Calculations on C<sub>12</sub>H<sub>8</sub>FeN<sub>10</sub> (space group C2/m, No. 12) with r2SCAN+rVV10 yield a principal component of the electric field gradient at the iron site of -2.03 ×10²¹ V/m² and an EFG asymmetry parameter η at the Fe site of 0.56.